Calculated properties

crystal, symmetry, case, method, remark, result
AuIn₂Pd(110) slab, No. 225, 4.7 Å thick film, rev-vdW-DF2, doubtful, density of states within about 0.2 eV of the Fermi level 0.397 states/eV per atom
GaIr₃Si₄Y₂, No. 21, "substitutional Al on the Si site (site 3 of 3), 1 in every 12 substituted", r²SCAN, -, density of states within about 0.4 eV of the Fermi level 0.437 states/eV per atom
Al₅Co₂CuRu₂(110) slab, No. 123, 4.2 Å thick film, MACE-MPA-0 (machine-learned potential), -, surface energy 1.93 J/m²
Au₁₁Ga₉Sb₉Zn, No. 157, -, AM05, -, density of states within about 0.4 eV of the Fermi level 0.370 states/eV per atom